DFT results

With MACE-MPA-0+D3(BJ) (machine-learned potential), we obtain for BaSr₃Hf₂Se₈ (Pm) a highest zone-center phonon frequency of the computed cell of 257.1 cm-1. Calculations on a neutral Sb-on-Se antisite (site 2 of 2) in In4SbSe3 (I4/mmm) (32-atom cell, from the pure elements) with PBEsol yield a ΔEf of 0.87 eV. Calculations on ZrTiTe₃ (P-1) with AM05 yield a density of states within about 0.4 eV of the Fermi energy of 0.717 states/eV per atom. Calculations on a neutral Ga interstitial in ScZnGa5 (P4/mmm) (28-atom cell) with r2SCAN (remark: doubtful: the result may have an error that comes from the set-up or the analysis) yield a maximum host-atom displacement of 2.099 Å. Calculations on B at the C position (next to 6 Nb) in TiNbCAs (P-3m1) (1-in-8 replacement) with OFR2 (remark: doubtful: it includes the strain energy of another functional's geometry) yield a substitutional energy of 0.15 eV. With PET-OMat-S (machine-learned potential), we obtain for a neutral Zn-on-V antisite in VZn2Ga (P4/mmm) (32-atom cell, from the pure elements) a ΔEf of 1.41 eV. Calculations on Nb₅Cu₄Si₄ (I4/m) with HSE06 yield a density of states within about 0.4 eV of the Fermi energy of 0.249 states/eV per atom. With r2SCAN, we obtain for wurtzite-derived zinc titanium nitride(010) (thickness t = 13.0 Å) an electron affinity of 2.47 eV. Calculations on a neutral missing W atom (site 3 of 3) in TaW₇ (P-4m2) (32-atom simulation cell, W-rich chemical potentials) with HSE06 (remark: doubtful: it includes the strain energy of another functional's geometry) yield a ΔEf of 4.58 eV. Calculations on Cs₂MnF₂Cl₄ (I4/mmm) with r²SCAN+rVV10 yield a maximum site-projected spin moment of 2.661 Bohr magnetons. With PBEsol, we obtain for Pd₆InBi₂ (P-62m) a density of states within about 0.2 eV of the Fermi energy of 0.191 states/eV per atom, a Voigt–Reuss–Hill shear modulus of 35.62 GPa, a modulus of elasticity (Hill average) of 98.43 GPa, a C11 of 206.5 GPa, a C12 of 129.3 GPa and a C13 of 112.7 GPa. Calculations on Sb at the Pd position (site 2 of 3) in vysotskite (palladium monosulfide) (1-in-16 replacement) with r2SCAN yield a calculated gap between the highest occupied and lowest unoccupied levels of 0.000 eV. Calculations on In₂Ga₃As₂Sb₃(100) (Imm2) (thickness t = 8.6 Å) with rev-vdW-DF2 (remark: doubtful: it includes the strain energy of another functional's geometry) yield a surface formation energy of 0.54 J/m². With HSE12, we obtain for LaZnAl (Imm2) (remark: doubtful: the average over energy may be far from the value at the Fermi level itself, and can even change the other way) a density of states within about 0.4 eV of the Fermi energy of 0.369 states/eV per atom. With r2SCAN, we obtain for neutral antisite Ni on the Ti sublattice in TiNi₅Si (P4/mmm) (28 atoms/cell) a density of states within about 0.4 eV of the Fermi energy of 0.424 states/eV per atom, a spin polarization near EF of -25.09 %, a total spin moment per cell of 2.142 Bohr magnetons and a maximum site-projected spin moment of 1.043 Bohr magnetons. With rVV10, we obtain for a neutral missing Hf atom (next to 3 S and 3 Se) in Hf₂VS₃Se₃ (P1) (36 atoms/cell) a density of states within about 0.4 eV of the Fermi energy of 0.349 states/eV per atom, a total spin moment per cell of 0.000 Bohr magnetons and a maximum site-projected spin moment of 0.000 Bohr magnetons. Calculations on wolframite-type gallium orthotantalate (P2/c) with MACE-MPA-0 (machine-learned potential) yield a bulk modulus B of 185 GPa. With MACE-MPA-0 (machine-learned potential), we obtain for Zn7S3Se4 (Imm2) a heat of formation of -0.75 eV/atom. With MACE-MPA-0+D3(BJ) (machine-learned potential), we obtain for InGa₃P₂As₂ (Cm) a ΔE_mix vs. Pmc21 In₂PAs and Pmc21 Ga₂PAs of 26.73 meV atom⁻¹. With PET-MAD-S 1.6 (machine-learned potential), we obtain for a neutral missing N atom in Y₂PtN₂ (I4/mmm) (25-atom simulation cell, with respect to the elemental phases) a ΔEf of 2.42 eV. Calculations on a (110)-oriented film of Sc₃AuAl₂ (around 10 angstroms thick, outermost aluminum swapped out for gallium) with HISS+SOC (remark: doubtful: this k-mesh is coarse for a metal) yield a work function φ of 3.94 eV. With r2SCAN, we obtain for the (11-20) surface of CaPdSeO6 (P312) (5.0 Å film) a valence band maximum below the vacuum level of 6.90 eV. Calculations on the (010) surface of YBiO4 (C2/c) (16.6 Å film) with vdW-DF3-opt2 yield a valence band maximum below the vacuum level of 7.30 eV. With HISS, we obtain for FePt₂Ni(100) (I-4m2) (thickness t = 5.6 Å) (remark: doubtful) a spin polarization near EF of -6.71 %.